{"formula": "C8H4As2", "sg": "P21/c", "case": "at a pressure of 1.5 GPa", "xc": "HSE06+D3(BJ)", "remark": "doubtful: it relaxed to a cell whose proportions differ from the given one's by over 8%", "calculated smallest direct gap [eV]": 1.418}
{"formula": "GeSi7", "sg": "Cm", "case": "-0.8% biaxial strain parallel to (010)", "xc": "r²SCAN", "electron effective mass [electron masses]": 0.26}
{"formula": "Mg8Cu5AuGe2", "sg": "C2/m", "case": "at a pressure of 2 GPa", "xc": "SevenNet-0 (machine-learned potential)", "volume [Å³ per atom]": 16.4}
{"formula": "GdAu2Pb", "sg": "Fm-3m", "xc": "HSE", "elastic constant C44 [GPa]": 41.01, "largest spin moment on one atom [μB]": 7.135, "Poisson's ratio (Hill average)": 0.400}